Simulation summary

1. Ta5B6 (space group Cmmm), (010) surface: r²SCAN work function φ 4.91 eV
2. fcc Au (100) on top of tetragonal BaWO4 (001): r²SCAN+rVV10 minimum interfacial distance 2.58 angstrom, interface dipole Δ 0.848 eV
3. hexagonal Ta2Ni3Be (space group No. 194): r²SCAN (remark: the crystal is unstable) energy liberated by reaction with solid Al 2.19 eV per Al atom
4. Al0.0625Ga0.9375As0.5Sb0.5/InGaAs (25% In) heterojunction on a (001) InP substrate: HSE06 + SOC conduction band lineup (second layer measured from the first layer) -0.466 eV, valence band lineup (first layer measured from the second layer) 0.250 eV, theoretical band gap of the first layer 0.824 eV, theoretical band gap of the second layer 0.609 eV